Computed values

At the DFT-HSE06 level, Cs₄Pd₂TeSe₃ (Pm) (remark: doubtful: the cell and its end members may not have kept one structure) shows a ΔE_mix vs. Pbam Cs₂PdTe₂ and Pbam Cs₂PdSe₂ of 7.220 meV per atom.

According to DFT-PBEsol, Cs₄Pd₂Te₃Se (Pm) (remark: doubtful: the cell and its end members may not have kept one structure) has a ΔE_mix vs. Pbam Cs₂PdTe₂ and Pbam Cs₂PdSe₂ of 5.849 meV per atom.